First-principles data

TASK gives cubic Ba2CdSeO6 [Fm-3m, cubic] a median energy of the optical transitions of 10.23 eV.

r²SCAN gives orthorhombic BeCd2Te3 [Cmc2_1, orthorhombic] (cell parameters taken from BeHg2Te3) a median energy of the optical transitions of 4.767 eV.

N12 gives tetragonal AgCuIn2S4 [I-42m, tetragonal] (applied [001]–[110] shear of +3.38%) a median energy of the optical transitions of 4.484 eV, an energy relative to the unstrained cell of 2.546 meV/atom and a shear stress of 1.083 GPa.

TASK predicts that rhombohedral YSc3O6 [R-3, rhombohedral] has a median energy of the optical transitions of 9.366 eV.